formula  case  method  remark  W 4f7/2 binding energy (referenced to the Fermi level, calibrated to one measured line) [eV]  W 4f7/2 BE shift from the substrate signal [eV]
pristine tungsten (110) substrate  surface W atom (bonded to 10 W, and to O of the adsorbate; 0.1 Å above the adsorbate-free surface's top heavy atom) beside intact adsorbed H2O, adsorption density 0.88 nm⁻²  PBEsol ΔSCF on r²SCAN+rVV10 geometries  its lab check passed, but had no case like this  31.40  0.01